{"compound": "monoclinic Rb2Tl2PdO6", "space_group": "C2/m, no. 12", "method": "r2SCAN", "remark": "without LO-TO splitting", "top zone-centre optical mode [1/cm]": 519}